Crystal	Space group	Method	Result
AsPtS₄	No. 12	r2SCAN+rVV10	partial DOS of Pt 5d states at E_F per eV and Pt atom 0.29; partial DOS of As 4s states at E_F per eV and As atom 0.56; partial DOS of As 4p states at E_F per eV and As atom 0.038; partial DOS of S 3p states at E_F per eV and S atom 0.56
Mn2AuSe4	Fd-3m	r2SCAN + SOC	spin part of the magnetisation 0.53 T
CoCuS₄Si	No. 74	r²SCAN	modulus of elasticity in shear 70.5 GPa; elastic modulus (E) 176 GPa; Poisson's ratio 0.25; crystal density 4.25 g/cm^3; incompressibility K 116 GPa; universal elastic anisotropy index 0.29
Ac₂N₆PaPu	No. 14	r²SCAN	electron effective mass along the b axis 3.0 m0; CB effective mass m_e* at 20° from the a* direction 3.1 m0; effective electron mass m*_e (∥ [101̄]) 15 m0
CuF₄Ni	No. 7	r2SCAN+U	m_h* (∥ c) 7.4 m0; hole effective mass along [010] 11 m0
INaO₆V	No. 149	r²SCAN	magnetization M 0.00 μB/atom
F₃NOs	No. 63	r2SCAN+rVV10	magnetization M 0.00 μB/atom
AlCuNbZn	No. 47	r²SCAN	intraband plasma frequency 4.44 eV; root-mean-square Fermi velocity 5.26 ×10⁵ m/s; resistivity–mean free path product (ρλ) 14.3 ×10⁻¹⁶ Ω m²; minimum unscreened plasma frequency 3.93 eV; largest principal plasma frequency 4.75 eV; ρ × λ (best axis) 11.6 ×10⁻¹⁶ Ω m²
CuGd₃S₇Sn	No. 173	r²SCAN	mean net atomic charge of Gd from Bader analysis 1.96 e; mean net atomic charge of Cu from Bader analysis 0.39 e; mean net atomic charge of Sn from Bader analysis 1.61 e; mean net atomic charge of S from Bader analysis -1.13 e
CoPd2Cu	R-3m	r²SCAN	Fermi-level density of states 0.85 per eV per atom
Na4Ce2Cl9	P-3c1	r2SCAN+U	formation energy from the elements -2.31 eV per atom
MgPt2Zn5	Immm	r²SCAN	λ at the reflectance dip 410 nm; reflectivity at the dip wavelength 49 %